BiCoO₂S (#25), at 4.5 gigapascals; rev-vdW-DF2; longest distance from Bi to its first shell of neighbours 2.794 Å; change in volume -6.957 %